Simulation summary

crystal, system, theory, remark, result
a parallel bilayer of CdI2-type ZnCl2 on PtS2 in AbC CaB stacking, "sites lettered from the bottom, anions in capitals, strained to a common lattice", LDA, not checked against measurements, "interlayer sliding energy measured from the AbC AbC registry 48.43 meV per unit cell; vertical distance between the nearest atomic planes of adjacent layers 3.603 angstrom; Δφ (electrostatic potential in vacuum, above minus below) 75.0 mV"
"SnSSe-on-PtSe2 bilayer with the SnSSe layer ordered S-Sn-Se upward, in the intermediate stacking midway between AbC AbC and AbC BcA", "anion positions in capital letters, lowest plane first, strained to remove the lattice mismatch", LDA, "not checked against measurements; rough, as the gap is nearly or fully closed", "interlayer sliding energy measured from the AbC AbC registry 49.61 meV per unit cell; vertical distance between the nearest atomic planes of adjacent layers 2.796 angstrom; Δφ (electrostatic potential in vacuum, above minus below) 242.3 mV"
parallel bilayer of CdI2-type ZnCl2 on HfS2 in AbC CaB stacking, "anion positions in capital letters, lowest plane first, strained to remove the lattice mismatch", rev-vdW-DF2, not checked against measurements, "interlayer sliding energy measured from the AbC AbC registry 58.18 meV per unit cell; vertical distance between the nearest atomic planes of adjacent layers 3.564 angstrom; Δφ (electrostatic potential in vacuum, above minus below) 102.4 mV"
"AbC CaB-derived SnSSe/ZrS2 bilayer with the upper SnSSe layer translated by 5/6 of the long diagonal, S-Sn-Se from the bottom", "commensurate cell strained to a common lattice, A/B/C lettering from the lowest plane up, upper case for anions, AbC AbC at a shift of 1/3", r2SCAN+rVV10, not checked against measurements, "interlayer sliding energy measured from the AbC AbC registry 51.55 meV per unit cell; vertical distance between the nearest atomic planes of adjacent layers 3.404 angstrom; Δφ (electrostatic potential in vacuum, above minus below) 358.4 mV"
SnS2-supported SnSSe layer (Se-Sn-S bottom to top) in AbC BcA registry, "anion positions in capital letters, lowest plane first, strained to remove the lattice mismatch", LDA, not checked against measurements, "interlayer sliding energy measured from the AbC AbC registry 27.06 meV per unit cell; vertical distance between the nearest atomic planes of adjacent layers 2.960 angstrom; Δφ (electrostatic potential in vacuum, above minus below) -247.2 mV; interlayer shear mode (SM) frequency for rigid layers 16.0 cm^-1; interlayer breathing mode of rigid layers 30.8 cm^-1"
parallel-stacked CdCl2 on top of SnSe2 with AbC CaB stacking, "anion positions in capital letters, lowest plane first, strained to remove the lattice mismatch", rev-vdW-DF2, not checked against measurements; sensitive to the choice of valence shells, interlayer sliding energy measured from the AbC AbC registry 62.10 meV per unit cell; vertical distance between the nearest atomic planes of adjacent layers 3.715 angstrom
a parallel bilayer of MgBr2 on ZrSe2 midway between AbC AbC and AbC BcA stacking, "sites lettered from the bottom, anions in capitals, strained to a common lattice", rev-vdW-DF2, not checked against measurements; sensitive to the choice of valence shells, interlayer sliding energy measured from the AbC AbC registry 18.40 meV per unit cell; vertical distance between the nearest atomic planes of adjacent layers 3.295 angstrom
bilayer of BiTeBr (Te-Bi-Br from the bottom) in AbC BcA stacking, "bottom-up stacking notation, uppercase anions", rev-vdW-DF2, not checked against measurements; sensitive to the choice of valence shells, interlayer sliding energy measured from the AbC AbC registry 10.26 meV per unit cell; vertical distance between the nearest atomic planes of adjacent layers 3.132 angstrom
a parallel bilayer of CdI2-type PbCl2 in AbC CaB stacking, "sites lettered from the bottom, anions in capitals", optB86b-vdW, not checked against measurements, interlayer sliding energy measured from the AbC AbC registry 90.15 meV per unit cell; vertical distance between the nearest atomic planes of adjacent layers 3.617 angstrom
parallel bilayer of CdI2-type CaCl2 in AbC CaB stacking, "bottom-up stacking notation, uppercase anions", r2SCAN+rVV10, not checked against measurements, interlayer sliding energy measured from the AbC AbC registry 57.36 meV per unit cell; vertical distance between the nearest atomic planes of adjacent layers 3.712 angstrom
"PtSe2 under PtSSe (S-Pt-Se from the bottom), AbC CaB-stacked bilayer", "anion positions in capital letters, lowest plane first, strained to remove the lattice mismatch", rev-vdW-DF2, not checked against measurements; sensitive to the choice of valence shells, interlayer sliding energy measured from the AbC AbC registry 156.86 meV per unit cell; vertical distance between the nearest atomic planes of adjacent layers 3.614 angstrom